Calculated properties

DD-r2SCAN gives the silicon vacancy (VSi) in 4H-carborundum (on the quasi-cubic site of Si, net spin 3 μB at charge -1 and 2 μB at charge -2, in a metastable form at charge -1) (remark: the carrier changes its orbital on the way; such barriers missed their lab check, and real ones can be far lower) an activation barrier for capture of an electron at charge -1, Marcus model of 0.24 eV. optB88-vdW//r2SCAN+rVV10 predicts that the reaction O-H* + MoO2Cl2 → O-MoO2Cl* + HCl at a full inhibitor layer of (dimethylamino)trimethylsilane (bound by SiMe3(NMe2) + H* → SiC3H9* + C2H7N; 2.0 per nm²) on OH- and NH-terminated β-Si3N4(0001) (6.0 OH/nm², 6.0 NH/nm²) (1.50 nm² cell) (remark: not checked against measurements; the slab has a lower form) has a ΔE, separated reactants → separated products of 0.43 eV. r2SCAN+rVV10//rev-vdW-DF2 gives decomposition of adsorbed CH2CO to adsorbed CH2 and adsorbed CO on the Ru(10-15) surface (remark: not checked against measurements) an energy change of the surface reaction, each species adsorbed on its own of -0.61 eV. RPBE gives titanium(III) nitride [Fm-3m] (in tension along [211], other stresses relaxed) a σ_true at 15% tensile strain of 35.4 GPa and a σ_true at 17.5% tensile strain of 34.3 GPa. RPBE + transition-state theory with a kT/h prefactor gives a near-interface Ge dangling bond backed by three Ge, Al2O3 on Ge(001) (0.7 Å into the Ge from interface 1, the upper (001) face of Ge against Al2O3, total charge 0, reaction: Ge-H → bare Ge + H in a nearby bond) (remark: one path at one site in one model; the bonds that change differ from those named; may include a change elsewhere in the stack; more than one step, with one saddle converged; not checked against measurements) a log10(k_forward [s⁻¹]), ZPE included, at 125 °C of 3.9 and a log10(k_forward [s⁻¹]), ZPE included, at 400 °C of 7.8. r²SCAN gives an In atom (bonded to 5 O; 3.17 Å from the defect) at interstitial H (charge +1; as a hydroxyl; nearest metals Ga at 2.3 Å, Zn at 2.5 Å, In at 2.7 Å, Ga at 2.7 Å and Zn at 2.8 Å) in amorphous oxide with a metal composition of In:Ga:Zn = 2:1:1 (remark: not checked against measurements; a learned potential made the glass; without the cell's charged background, about 0.2 eV higher per unit of positive charge; with the core hole its sign may differ) an initial-state ΔBE(In 1s) vs. the In mean in the defect-free film of 0.41 eV and an initial-state In 1s core-level binding energy shift relative to the same atom in the defect-free structure of 0.08 eV. RPBE//rev-vdW-DF2 predicts that the reaction 1/2 [Cu(iPr-amd)]2(g) → Cu(s) + 4/3 CH3CCH(g) + C2H2(g) + 2 HCN(g) + 23/6 H2(g) (iPr-amd: N,N'-diisopropylacetamidinate) (remark: this method missed its lab check, putting depositions too far uphill) has a ZPE-uncorrected reaction energy (electronic energies only) of 8.46 eV, a reaction Gibbs energy at 200 °C with all gaseous species at partial pressures of 1 bar of 1.74 eV, a reaction Gibbs energy at 300 °C with all gaseous species at partial pressures of 1 bar of 0.59 eV and a reaction Gibbs energy at 400 °C with all gaseous species at partial pressures of 1 bar of -0.57 eV. rev-vdW-DF2//r2SCAN+rVV10 predicts that the reaction [CO2]H* + RuO4 → [CO2]ORuO2(OH)* at a full inhibitor layer of HCOOH (bound by HCOOH + OH* → CHO2* + H2O; 4.1 per nm²) on a-SiO2 slab with 4.1 surface OH per nm² (1.45 nm² cell) (remark: not checked against measurements; an unconfirmed saddle; one patch of a glass that a learned potential made; the slab has a lower form) has an apparent barrier (transition state vs. separated reactants) of 0.26 eV and an activation barrier relative to the adsorbed state of 0.75 eV. rev-vdW-DF2 on r2SCAN+rVV10 geometries predicts that the reaction Hf-N + H2O → Hf-OH + H-N of one molecule with one Hf-N bond in amorphous Hf2Si2O5N2 (at one 2.01 Å bond picked for a low transition state, with the attacked Hf bonded to 3 O and 2 N, and the leaving N to 4 Hf at angles of 96°, 103° and 151° to the bond) (remark: the same calculation in r2SCAN+rVV10 missed its lab check on reaction energies; a learned potential made the glass; other bonds change too; the search is unsure in glasses with a metal; the attacked bond doesn't fully break) has a reaction energy relative to the gas-phase molecule and the pristine glass (negative = exothermic) of -1.41 eV. ωB97X-D3(BJ) predicts that gaseous ScCl2(SH)⁺ (doublet, cation of: dichloro(sulfanyl)scandium) has a zero-point energy of 0.299 eV, a lowest harmonic vibrational frequency of 30 cm⁻¹ and a highest harmonic frequency ω_max of 2692 cm⁻¹. PBEsol predicts that sphalerite-structure GaN:Dy (16.7 at.% of cations) (stress-free, one quasi-random Ga40Dy8N48 cell) (remark: not checked against measurements) has an energy referenced to the wurtzite polymorph of 40.5 meV per formula unit. r2SCAN+rVV10 predicts that Pca2₁ HfO2 with 6.25% Al on cation sites, compensated by vacancies on 1.56% of O sites (clamped to the polar phase's (001) plane at +3% biaxial strain, in its own lowest orientation, one quasi-random Hf30Al2O63 cell) (remark: not checked against measurements) has a smallest pseudocubic lattice constant of 4.917 Å, an intermediate edge length of the pseudocubic cell of 5.148 Å and a longest pseudocubic lattice parameter of 5.379 Å. HSE06-D3//r2SCAN+rVV10 gives AlCl3 adsorbed on bare NiO(100) (coverage 0.73 per nm², intact) (remark: not checked against measurements; no Hubbard U) an adsorption energy referenced to half a gas-phase Al2Cl6 molecule of -2.46 eV. scalar-relativistic r2SCAN predicts that a pair of neutral I and Ta atoms in vacuum (lowest electronic state found, spin-unrestricted) (remark: spin-contaminated, so the true ground state's may differ) has a N_α − N_β at R = 0.45 Å of 0.00, a N_α − N_β at R = 1.5 Å of 0.00, a N_α − N_β at R = 1.6 Å of 0.00, a N_α − N_β at R = 1.8 Å of 0.00 and a N_α − N_β at R = 2 Å of 0.00. rev-vdW-DF2 gives the Rh(211)-mediated conversion of Rh(acac)(CO)* to Rh(CO)* and acac* (acac: acetylacetonate) (remark: this method missed its lab check) an E_TS − E_IS, with the adsorbed reactant as initial state of 0.37 eV. ωB97M-V//ωB97X-D3(BJ) predicts that the reaction NbCl3⁺(g) → NbCl2(g) + Cl⁺(g) (remark: not checked against measurements) has a dissociation energy D_0 of 9.20 eV. RPBE on rescaled r2SCAN geometries predicts that zirconium(III) nitride [Fm-3m] (remark: not checked against measurements) has an area-normalized bulk ballistic conductance G_bal/A along [100] at room temperature of 1.03 ×10¹⁵ S/m². r2SCAN+rVV10 gives the reaction F* + H* → HF (ligand's removal by adsorbed hydrogen; following HF → F* + H*) on clean Mo(110) (1.12 nm² cell) (remark: not checked against measurements) a net reaction energy to the desorbed, separated products of 2.30 eV, an energy of reaction to the adsorbed products (desorption not included) of 1.89 eV and an energy of desorption of the gaseous product of 0.41 eV. HSE06 gives near-interfacial H_i defect in an a-SiO2/a-InGaZnO4 stack (4.1 Å into the amorphous SiO2 from interface 2, bonded to 1 O at charge +1, bonded to 1 Si at charge -1) (remark: one site in one model) a total spin moment in charge state +1 of 0.00 μ_B, a H–O bond length, the shortest bond of the H atom, in charge state +1 of 1.027 Å and an IAO atomic charge of H for the defect in charge state +1 of 0.41 e. r²SCAN gives an O atom (bonded to 3 In; 3.07 Å from the defect) at interstitial H (charge +1; as a hydroxyl; nearest metals Ga at 2.4 Å, In at 2.6 Å, In at 2.7 Å, In at 3.0 Å and Ga at 3.3 Å) in amorphous oxide with a metal composition of In:Ga:Zn = 2:2:1 (remark: such values missed their lab check; a learned potential made the glass; includes a lasting rearrangement of the glass) a nuclear quadrupole coupling constant C_Q of ¹⁷O of -3.36 MHz and an electric field gradient asymmetry parameter of 0.78. ωB97M-V//r2SCAN+rVV10 gives the reaction Si-H* + HfCpCl3 → Si-Cl* + HfH(C5H5)Cl2 (HfCpCl3 = trichloro(cyclopentadienyl)hafnium) on Si(100)-(2×1), with one H on each dimer atom (1.18 nm² cell) (remark: not checked against measurements) a ΔE, separated reactants → adsorbed products of 0.29 eV, a ΔE, separated reactants → separated products of 0.99 eV and an energy required to desorb the gaseous product of 0.70 eV. ωB97M-V//ωB97X-D3(BJ) predicts that the electron-induced fragmentation of a free As(OH) molecule into a singly charged arsenic cation, neutral OH and 2 outgoing electrons (remark: not checked against measurements; an atom's spin-orbit lowering may be too small) has a thermodynamic threshold (T = 0 K) of 12.84 eV. HSE06 on r2SCAN geometries gives an O atom (bonded to 2 In and 1 Ga; 2.72 Å from the defect) at interstitial H (charge -1; as H on metal; nearest metals In at 1.8 Å, Ga at 2.3 Å, Ga at 2.9 Å, In at 3.0 Å and Ga at 3.2 Å) in amorphous In-Ga-O with In:Ga = 1:1 (remark: such values missed their lab check; a learned potential made the glass; usually not the lowest form at this charge) a nuclear quadrupole coupling constant C_Q of ¹⁷O of 5.25 MHz. B2GP-PLYP-D3(BJ)//ωB97X-D3(BJ) predicts that gaseous CrOBr3 (name: tribromooxochromium) (remark: not checked against measurements; the double hybrid and the other functionals disagree; spin-contaminated; an electronic state is unsure) has a vertical detachment energy of the anion of 5.86 eV.